Calculated properties

compound; space group; system; method; remark; result
AgBC4N4; P-43m; Au substituting for Ag, 1 in 4; optB88-vdW; doubtful: it includes the strain energy of another functional's geometry; substitutional energy 0.93 eV
ScCoPtGa; F-43m, #216; -; PET-OMat-S (machine-learned potential); without LO-TO splitting; maximum zone-center phonon frequency (no LO-TO splitting) 261 cm⁻¹